Calculated properties

Compound, Symmetry, System, Theory, Result
GaHI, "Immm, no. 71", -, PBEsol, computed smallest direct gap 1.932 eV
Ti2Rh2BiAs, "P-4m2, no. 115", -, PBEsol, volume 18.1 Å³ per atom
Pb4HgS5, I4, -, HSE06, energy of formation -0.45 eV per atom
delafossite PtCoO2, -, at 5 GPa, LDA, volume 9.7 Å³ per atom